{"formula": "Nb₂Ni₃RhAl₆", "sg": "I4mm", "case": "at 20 GPa", "xc": "r2SCAN", "density of states within about 0.4 eV of the Fermi level [states/eV per atom]": 0.412}